Computed values

compound	symmetry	functional	field gradient Vzz (Ir) [×10²¹ V/m²]	field gradient's asymmetry (Ir)
VIr4Ga3	I4/mmm, no. 139	r²SCAN	14.3	0.56
Ba2Rh3Ir2B4	Fmmm	r²SCAN	34.4	0.05